When LiGeSbTe₃ in P3m1, #156 is calculated with r2SCAN+rVV10, the crystallographic density D_x is 5.82 g/cm^3, the signed distance to the hull of all other phases (positive above) is 34 meV/atom and the cohesive energy is 2.99 eV/atom.